IrCaB (No. 187) by r2SCAN+rVV10 => formation energy from the elements -0.59 eV per atom
IrZrSi (No. 62) by r²SCAN => formation energy from the elements -1.21 eV per atom
Ca2RuPt3 (R-3m) by optB88-vdW (remark: doubtful: it includes the strain energy of another functional's geometry) => formation energy from the elements -0.74 eV per atom
Pt4Te3SSe4 (No. 8) by HSE06+D3(BJ) => formation energy from the elements -0.46 eV per atom
ZnAgSr (No. 44) by PBEsol => formation energy from the elements -0.25 eV per atom
HgTlAs3O6 (R3) by PBEsol => formation energy from the elements -0.97 eV per atom
AlTaC2 (No. 123) by PBEsol => formation energy from the elements -0.15 eV per atom
GaAlIn2Se4 (No. 1) by LDA => formation energy from the elements -0.55 eV per atom